DFT results

When the anatase polymorph of TiO2 (+0.5% biaxially strained (101) film, C2/m structure, axes as in the parent anatase cell) is calculated with PBEsol on r²SCAN+rVV10 geometries (remark: not checked against measurements), the mean Z*aa(Ti) is 6.61 e, the mean Born effective charge Z*bb of Ti is 6.50 e, the average c-axis Born charge of titanium is 5.73 e, the mean Z*aa(O) is -3.30 e, the mean Born effective charge Z*bb of O is -3.25 e and the average c-axis Born charge of oxygen is -2.87 e.
We ran PBEsol on r²SCAN+rVV10 geometries on an anatase TiO2 supercell of 8 formula units with 1 Ti replaced by In and 1 H added interstitially (energetically most favorable arrangement found, no external stress, Cm space group, axes of the anatase parent cell with a ≤ b) (remark: not checked against measurements) and found that its mean Z*aa(Ti) is 6.53 e, its mean Born effective charge Z*bb of Ti is 5.84 e, its average c-axis Born charge of titanium is 5.49 e, its mean Z*aa(In) is 3.82 e, its mean Born effective charge Z*bb of In is 3.84 e and its average c-axis Born charge of indium is 3.77 e.